Simulation summary

Q: What does r2SCAN on HSE06 geometries give for Ga on As's site next to O on As's site in zinc-blende GaAs (F-43m) (charge 0, spin 1/2, about C1 symmetry, nucleus: As with 4 Ga at 2.44 to 2.60 Å, 3.8 Å from the atom with the most spin) (remark: the isotropic part lacks core polarization; in a test radical the isotropic part was over 25% off the all-electron value)?
A: The isotropic hyperfine coupling to arsenic-75 is 48.3 MHz and the ⁷⁵As anisotropic hyperfine constant b (A∥ = a + 2b) is 9.16 MHz.